{"formula": "Cu3Ag3Co2", "sg": "Amm2", "xc": "r2SCAN", "enthalpy of formation [eV per atom]": 0.24}